{"compound": "gaseous ZrCl(OMe)", "system": "name: chloro(methoxo)zirconium", "method": "CCSD(T)//ωB97X-D3(BJ)", "remark": "not checked against measurements; a ground state's spin is unsure; not a one-electron transition, so may not be a spectrum's first strong band", "IP_vert [eV]": 6.84}
{"compound": "gaseous AlCl(NEtMe)", "system": "name: chloro(ethylmethylamido)aluminium", "method": "CCSD(T)//ωB97X-D3(BJ)", "remark": "not checked against measurements", "IP_vert [eV]": 7.83, "adiabatic ionization energy (AIE) including structural rearrangement of the cation [eV]": 6.61, "EA_vert [eV]": 1.19, "EA_adiab [eV]": 1.80, "vertical detachment energy of the anion [eV]": 2.23}
{"compound": "gaseous NHCl", "system": "name: chlorohydridonitrogen", "method": "r2SCAN-D4//ωB97X-D3(BJ)", "remark": "not checked against measurements", "IP_vert [eV]": 10.81, "EA_vert [eV]": 0.84, "EA_adiab [eV]": 1.05, "vertical detachment energy of the anion [eV]": 1.17}
{"compound": "gaseous VF4", "system": "name: vanadium tetrafluoride", "method": "r2SCAN-D4//ωB97X-D3(BJ)", "remark": "not checked against measurements; a structure keeps a stray imaginary mode", "IP_vert [eV]": 10.22, "adiabatic ionization potential [eV]": 9.92, "EA_vert [eV]": 1.66, "EA_adiab [eV]": 2.52}
{"compound": "gaseous Mo(cod)(CO)4", "system": "name: tetracarbonyl(1,5-cyclooctadiene)molybdenum", "method": "B2GP-PLYP-D3(BJ)//ωB97X-D3(BJ)", "remark": "not checked against measurements", "IP_vert [eV]": 7.47, "adiabatic ionization potential [eV]": 7.28, "EA_adiab [eV]": 0.09, "vertical detachment energy of the anion [eV]": 1.01}
{"compound": "gaseous MoOCl(NEtMe)", "system": "name: chloro(ethylmethylamido)oxomolybdenum", "method": "B2GP-PLYP-D3(BJ)//ωB97X-D3(BJ)", "remark": "not checked against measurements; a ground state's spin is unsure", "IP_vert [eV]": 7.92, "EA_vert [eV]": 1.09, "EA_adiab [eV]": 1.25}
{"compound": "gaseous SnMeCl2", "system": "name: dichloro(methyl)tin", "method": "r2SCAN-D4//ωB97X-D3(BJ)", "remark": "not checked against measurements", "IP_vert [eV]": 8.70, "adiabatic ionization potential [eV]": 7.88, "EA_vert [eV]": 2.28, "EA_adiab [eV]": 3.00, "vertical detachment energy of the anion [eV]": 3.35}
{"compound": "gaseous CHFI2", "system": "name: fluorodiiodomethane", "method": "B2GP-PLYP-D3(BJ)//ωB97X-D3(BJ)", "IP_vert [eV]": 9.36}
{"compound": "gaseous P(OH)3", "system": "name: trihydroxyphosphine", "method": "PBE0-D3(BJ)//ωB97X-D3(BJ)", "remark": "not checked against measurements", "IP_vert [eV]": 9.74, "adiabatic ionization potential [eV]": 8.67, "electron affinity (adiabatic, anion in loosely held pieces) [eV]": 0.17, "vertical photodetachment energy of the anion (loosely associated fragments) [eV]": 1.16}
{"compound": "gaseous MoH(CO)4", "system": "name: tetracarbonylhydridomolybdenum", "method": "B2GP-PLYP-D3(BJ)//ωB97X-D3(BJ)", "remark": "not checked against measurements", "IP_vert [eV]": 8.08, "adiabatic ionization potential [eV]": 7.32, "EA_vert [eV]": 2.29, "EA_adiab [eV]": 3.16, "vertical detachment energy of the anion [eV]": 3.49}
{"compound": "gaseous CoO(OH)", "system": "name: hydroxooxocobalt", "method": "CCSD(T)//ωB97X-D3(BJ)", "remark": "not checked against measurements", "IP_vert [eV]": 10.88, "EA_vert [eV]": 2.31, "EA_adiab [eV]": 2.36, "vertical detachment energy of the anion [eV]": 2.60}
{"compound": "gaseous AlMe3(NCMe)", "system": "name: (acetonitrile)trimethylaluminium", "method": "B2GP-PLYP-D3(BJ)//ωB97X-D3(BJ)", "remark": "not checked against measurements", "IP_vert [eV]": 8.63, "adiabatic ionization potential [eV]": 7.60, "EA_adiab [eV]": 0.41, "vertical detachment energy of the anion [eV]": 1.81}
{"compound": "gaseous AlHBr", "system": "name: bromohydridoaluminium", "method": "PBE0-D3(BJ)//ωB97X-D3(BJ)", "remark": "not checked against measurements", "IP_vert [eV]": 8.26, "EA_vert [eV]": 1.15, "EA_adiab [eV]": 1.61, "vertical detachment energy of the anion [eV]": 1.98}
{"compound": "gaseous GeF3I", "system": "name: trifluoroiodogermane", "method": "r2SCAN-D4//ωB97X-D3(BJ)", "remark": "this method's mean absolute error is over its lab check's limit", "IP_vert [eV]": 10.97}
{"compound": "gaseous SiMe(OEt)3", "system": "name: triethoxy(methyl)silane", "method": "r2SCAN-D4//ωB97X-D3(BJ)", "remark": "not checked against measurements", "IP_vert [eV]": 9.00, "adiabatic ionization potential [eV]": 8.76}
{"compound": "gaseous Zn(NiPr2)", "system": "name: (diisopropylamido)zinc", "method": "ωB97M-V//ωB97X-D3(BJ)", "remark": "not checked against measurements", "IP_vert [eV]": 7.22, "EA_vert [eV]": 1.05, "EA_adiab [eV]": 1.32, "vertical detachment energy of the anion [eV]": 1.69}
{"compound": "gaseous MoO(NMe2)", "system": "name: (dimethylamido)oxomolybdenum", "method": "PBE0-D3(BJ)//ωB97X-D3(BJ)", "remark": "not checked against measurements", "IP_vert [eV]": 7.28, "adiabatic ionization potential [eV]": 7.19, "EA_vert [eV]": 0.55, "EA_adiab [eV]": 0.62, "vertical detachment energy of the anion [eV]": 0.63}
{"compound": "gaseous ScBr3", "system": "name: scandium tribromide", "method": "B2GP-PLYP-D3(BJ)//ωB97X-D3(BJ)", "remark": "not checked against measurements", "IP_vert [eV]": 10.55, "adiabatic ionization potential [eV]": 10.12, "EA_vert [eV]": 1.69, "EA_adiab [eV]": 1.95, "vertical detachment energy of the anion [eV]": 2.19}
{"compound": "gaseous Rh(C5Me5)(CO)", "system": "name: carbonyl(pentamethylcyclopentadienyl)rhodium", "method": "ωB97M-V//ωB97X-D3(BJ)", "remark": "not checked against measurements; a ground state's spin is unsure", "IP_vert [eV]": 6.21, "adiabatic ionization potential [eV]": 5.94, "EA_vert [eV]": 0.80, "EA_adiab [eV]": 1.20}
{"compound": "gaseous HONO", "system": "name: nitrous acid", "method": "r2SCAN-D4//ωB97X-D3(BJ)", "remark": "this method's mean absolute error is over its lab check's limit", "IP_vert [eV]": 11.33, "EA_adiab [eV]": 0.49}
{"compound": "gaseous GaCl3(PMe3)", "system": "name: trichloro(trimethylphosphine)gallium", "method": "r2SCAN-D4//ωB97X-D3(BJ)", "remark": "not checked against measurements", "IP_vert [eV]": 9.32, "adiabatic ionization potential [eV]": 8.86, "EA_adiab [eV]": 0.65, "vertical detachment energy of the anion [eV]": 2.40}
{"compound": "gaseous Mo(OAc)3", "system": "name: tris(acetato)molybdenum", "method": "PBE0-D3(BJ)//ωB97X-D3(BJ)", "remark": "not checked against measurements", "IP_vert [eV]": 7.99, "adiabatic ionization potential [eV]": 7.12, "EA_adiab [eV]": 0.73, "vertical detachment energy of the anion [eV]": 2.92}
{"compound": "gaseous SnF2Br", "system": "name: bromodifluorotin", "method": "B2GP-PLYP-D3(BJ)//ωB97X-D3(BJ)", "remark": "not checked against measurements", "IP_vert [eV]": 10.21, "adiabatic ionization potential [eV]": 9.29, "EA_vert [eV]": 3.44, "EA_adiab [eV]": 4.12, "vertical detachment energy of the anion [eV]": 4.52}
{"compound": "gaseous CuCp(PH3)", "system": "name: (cyclopentadienyl)(phosphine)copper", "method": "r2SCAN-D4//ωB97X-D3(BJ)", "remark": "not checked against measurements", "IP_vert [eV]": 7.27, "adiabatic ionization potential [eV]": 7.14}